We ran r²SCAN on C solute at the Σ5(310)[001] STGB in fcc Ir (one impurity atom per 0.94 nm²) (remark: this method missed its lab check) and found that its segregation energy at the most stable site, relative to an interstitial site in bulk Ir (negative = favorable segregation) is -1.92 eV.

We ran r²SCAN on C at the coincidence interface of Ir(111) with β-Si3N4(0001) (most stable interstitial site, one solute atom per 1.60 nm², matched at 25:3 surface cells, rotated by 30°, Si3N4 strained by 3.2% and 3.2%) (remark: not checked against measurements; an idealized interface, with no sites tried inside the Si3N4) and found that its solute binding energy relative to an interstitial site in bulk Ir, negative if bound is -2.72 eV.

We ran r²SCAN on N segregant at the O-terminated Ir(111)/SiO<sub>2</sub>(0001) coincidence interface (SiO<sub>2</sub> as α-quartz) (0.83 nm² of interface per solute atom, surface cell ratio 13:4, relative rotation 13.9°, residual SiO<sub>2</sub> strain -0.4% / -0.4%) (remark: not checked against measurements; an idealized interface, with no sites tried inside the SiO2; the partner has distorted) and found that its segregation energy at the most stable site, relative to an interstitial site in bulk Ir (negative = favorable segregation) is -2.13 eV.

When B at the coincidence interface of Ir(111) with N-terminated TiN(111) (substituting on the most open Ir site, one solute atom per 1.02 nm², matched at 16:13 surface cells, rotated by 13.9°, TiN strained by 0.8% and 0.8%) is calculated with r²SCAN (remark: not checked against measurements; an idealized interface, with no sites tried inside the TiN; the solute relaxes over 1 Å off that site), the solute binding energy relative to an interstitial site in bulk Ir, negative if bound is -0.62 eV.